DFT results

Task: estimate the PBEsol+DMFT result for AlCuNiTi (space group F-43m).
Answer: largest local d moment surviving at long times in the paramagnet 0.097 Bohr magnetons, largest instantaneous d-shell magnetic moment 1.636 Bohr magnetons and quasi-particle mass in units of the bare band mass 1.198

Q: What does PBEsol+DMFT give for Cu2NiSiSe4 (space group Fmm2)?
A: The largest local d moment surviving at long times in the paramagnet is 0.548 Bohr magnetons, the largest instantaneous d-shell magnetic moment is 1.041 Bohr magnetons and the quasi-particle mass in units of the bare band mass is 1.705.

Q: What does PBEsol+DMFT give for PdNi5Mg3Sb3 (space group Imm2)?
A: The largest local d moment surviving at long times in the paramagnet is 0.042 Bohr magnetons, the largest instantaneous d-shell magnetic moment is 0.865 Bohr magnetons and the quasi-particle mass in units of the bare band mass is 1.193.

Task: estimate the PBEsol+DMFT result for Zn3PdRh2 (space group P4/mmm) (12 GPa).
Answer: largest local d moment surviving at long times in the paramagnet 0.056 Bohr magnetons, largest instantaneous d-shell magnetic moment 1.027 Bohr magnetons and quasi-particle mass in units of the bare band mass 1.114